Computed values

[DFT-PBEsol] In3AsSb2 (P3m1, trigonal) (remark: doubtful): DOS within ~0.2 eV of EF = 0.041 states/eV per atom
[DFT-PBE] PtCu5 (C2/m, monoclinic): DOS within ~0.2 eV of EF = 0.320 states/eV per atom
[rSCAN] ZrTi2PtSi4 (Pm): DOS within ~0.2 eV of EF = 0.531 states/eV per atom
[DFT-r2SCAN] Nb2CN (R-3m, rhombohedral), +1% biaxial strain in the (10-10) plane: DOS within ~0.2 eV of EF = 0.290 states/eV per atom, mean magnitude of the group velocity on the Fermi surface = 7.653 10⁵ m/s